Computed values

Interstitial B in zinc-blende SiGe [F-43m] (an ordered alloy, net spin 0 μB at charge +1 and 1 μB at charge 0, in a metastable form at charge 0) was studied in hybrid DFT (HSE06) (remark: one charge is never the lowest (negative U)), where its donor level (+1/0) above E_v equals 1.04 eV and its donor level (+1/0) below E_c equals 0.05 eV. Within scalar-relativistic LDA, a two-atom system of uncharged He and Cu in free space (lowest-energy electronic solution found, vs. two non-interacting atoms) (remark: not checked against measurements) is found to have an E_int at R = 1.2 Å of 2.525 eV, an E_int at R = 1.3 Å of 1.451 eV, an E_int at R = 1.4 Å of 0.856 eV, an E_int at R = 1.5 Å of 0.528 eV, an E_int at R = 1.6 Å of 0.345 eV and an E_int at R = 1.8 Å of 0.174 eV. Within r²SCAN+rVV10 with HSE06 band edges, a P atom occupying a Ge lattice site in cristobalite-like GeSe2 [I-42d] (μ_i = μ_i(pure element) for every species) (remark: not checked against measurements) is found to have a formation energy with the Fermi level at midgap of 1.27 eV and a most stable charge state with the Fermi level at midgap of 1 e. Within DD-PBE0 + transition-state theory with r²SCAN prefactors, interstitial hydrogen in amorphous indium gallium oxide (In:Ga = 1:5) (remark: a learned potential made the glass; the activation energy is too high, to judge by measurements) is found to have a sample-to-sample σ of the diffusion activation energy E_a(D), charge +1, temperature range 100–400 °C of 0.16 eV. the aqueous cleavage of the Si-N bond of Si(NH2)3-NH2 (a cluster model of silicon nitride) by OH⁻ with N(CH3)4⁺ (3 further explicit waters, etchant at 1 mol/L, its parts already together, associative path) was studied in PBE0-D3(BJ)/SMD//B3LYP-D4 (remark: this method missed its lab check; in ωB97M-V/SMD it lies below a neighboring minimum, so is no barrier from that side), where its ΔG(separated reactants → TS2) at 25 °C (H transfer) equals 35.1 kJ mol⁻¹. ZrCp(NMe2)3 adsorbed on bare α-quartz SiO2(0001), closed by siloxane bridges (molecular adsorption, coverage 0.70 nm⁻²) was studied in r²SCAN+rVV10 (remark: not checked against measurements), where its adsorption energy (negative if bound) equals -0.65 eV. Within RPBE//rev-vdW-DF2, CH3C(O)CHC(O)CH2O on Cu(111) (remark: the same calculation in rev-vdW-DF2 missed its lab check) is found to have a formation energy taking CH4(g), H2O(g) and H2(g) as reference states of 8.84 eV. An In atom (bonded to 5 O and 1 H; to 5 O without the defect; 1.96 Å from the defect) at interstitial H (charge -1; as H on metal; nearest metals In at 2.0 Å, In at 2.0 Å, Zn at 2.8 Å, In at 2.9 Å and In at 3.8 Å) in amorphous oxide of In and Zn in the atomic ratio 1:1 was studied in DFT (r2SCAN) (remark: not checked against measurements; a learned potential made the glass; usually not the lowest form at this charge; without the cell's charged background, about 0.2 eV higher per unit of positive charge; with the core hole its sign may differ), where its In 1s XPS binding energy shift (initial-state approximation) referenced to the mean of all In sites in the defect-free film equals 0.23 eV and its initial-state In 1s core-level shift (CLS) from the same atom's binding energy in the pristine structure equals -0.24 eV. An O atom (bonded to 1 Ga and 2 Zn; to 1 Ga and 3 Zn without the defect; 3.63 Å from the defect) at interstitial H (charge +1; as a hydroxyl; nearest metals Zn at 2.3 Å, Zn at 2.4 Å, Zn at 2.5 Å, Zn at 2.7 Å and Zn at 2.7 Å) in amorphous oxide of Ga and Zn in the atomic ratio 1:5 was studied in LAK on r²SCAN geometries (remark: such values missed their lab check; a learned potential made the glass; includes a lasting rearrangement of the glass), where its nuclear quadrupole coupling constant C_Q of ¹⁷O equals 3.77 MHz. Within r²SCAN on r²SCAN+rVV10 geometries, an O atom (in C4H12HfO4; bonded to C and Hf, and to Si of the surface) of reacted Hf(OMe)4 (turned into C4H12FHfO4 (with F from the slab, on Si)) on β-Si3N4(0001) with 6.0 F and 6.0 NH per nm² (coverage 0.67 per nm²) (remark: other products may be lower) is found to have a Bader charge on O in the ground state of -1.39 e, a net Bader charge of the core-ionized oxygen atom, core-hole charge included of -0.81 e and an increase in the adsorbate's Bader electron population with the core hole (an overestimate of the charge transfer) of 0.17. The reaction HfH2* + 2 F* → Hf vacancy + HfH2F2(g) at a top Hf atom (originally bonded to already come out onto the surface, 6.3 Å from its site, and has 6 F) on fluorinated monoclinic HfO2(-111), with 18.3 F per nm² (in a rebuilt form of the surface, 1.31 nm² cell) was studied in HSE06-D3(BJ)//r²SCAN+rVV10 (remark: not checked against measurements; the surface has many rebuilt forms, and lower ones may exist; the surface is metastable, as it has a lower form), where its etch product desorption energy equals 2.78 eV. Within HSE06 + Boltzmann transport with a constant mean free path, AlAuLa [Pnma] (r²SCAN geometry, b < c < a setting) (remark: not checked against measurements) is found to have a transverse orbital magnetoresistance Δρ/ρ at Bλ = 100 T nm (averaged over three axes) of 2.9 %, a transverse orbital magnetoresistance Δρ/ρ at Bλ = 1000 T nm (averaged over three axes) of 65 %, a longitudinal Lorentz-force magnetoresistance Δρ/ρ_0 (three-axis mean, B × mean free path = 100 T nm) of 1.4 % and a longitudinal Lorentz-force magnetoresistance Δρ/ρ_0 (three-axis mean, B × mean free path = 1000 T nm) of 29 %.